Computed values

Within r2SCAN+rVV10, a NbVO$_{5}$(010) slab (Cm) (9.2 Å film) is found to have a conduction band minimum below the vacuum level of 5.0 eV.

The (010) surface of SnSiO4 (Cmmm) (16.1 Å film) was studied in DFT (PBE), where its conduction band minimum below the vacuum level equals 5.4 eV.

The (110) surface of zinc-blende CdSe (F-43m) (11.0 Å film) was studied in HSE06@PBE, where its conduction band minimum below the vacuum level equals 4.3 eV. As measured, CdSe (P63mc) has an electron affinity of 4.95 eV (approximate value).

an orthorhombic cadmium metastannate(001) slab (8.3 Å film) was studied in LAK, where its conduction band minimum below the vacuum level equals 5.8 eV.

Within HSE06@PBE, an anatase-type zirconium dioxide(110) slab (4.2 Å film) is found to have a conduction band minimum below the vacuum level of 1.8 eV. When ZrO2 (phase not stated) is measured, the electron affinity is 2.4 eV.

A 2D sheet of 1T-hafnium diselenide (4 layers) was studied in PBE+D3(BJ), where its conduction band minimum below the vacuum level equals 5.1 eV.

Within DFT (PBE), the (010) surface of Mg2SnS3 (Immm) (8.2 Å film) is found to have a conduction band minimum below the vacuum level of 3.4 eV.

Within DFT (PBE), a 2D sheet of AuTlI$_{4}$ (P2$_{1}$/c) (2 layers) is found to have a conduction band minimum below the vacuum level of 5.5 eV.

Within TPSS, a 2D sheet of aluminium chloride (C2/m) (3 layers) is found to have a conduction band minimum below the vacuum level of 2.3 eV.

an InGa$_{2}$Sb$_{3}$(100) slab (I$\bar{4}$m2) (6.6 Å film) was studied in DFT (r2SCAN), where its conduction band minimum below the vacuum level equals 4.5 eV.

Within DFT (r2SCAN), a TlYS$_{2}$(11$\bar{2}$0) slab (R$\bar{3}$m) (4.0 Å film) is found to have a conduction band minimum below the vacuum level of 2.8 eV.

The (11-20) surface of alpha-GeTe (R3m) (6.2 Å film) was studied in HSE06@PBE, where its conduction band minimum below the vacuum level equals 4.1 eV. In the lab, GeTe (R3m) shows an electron affinity of 4.2 eV (2e+20 carriers per cm³, from Al-Al2O3-GeTe junction, tunnelling).

Within DFT (r2SCAN), the (100) surface of In2GaAs2Sb (Imm2) (6.5 Å film) is found to have a conduction band minimum below the vacuum level of 4.5 eV.

an InAlNSb(11$\bar{2}$0) slab (P3m1) (3.9 Å film) was studied in r2SCAN+SOC, where its conduction band minimum below the vacuum level equals 3.6 eV.

Within DFT (r2SCAN), a zirconium orthosilicate(100) slab (I$\bar{4}$m2) (9.3 Å film) is found to have a conduction band minimum below the vacuum level of 2.3 eV.

A 2D sheet of HfZr$_{2}$Se$_{6}$ was studied in r2SCAN+rVV10, where its conduction band minimum below the vacuum level equals 5.1 eV.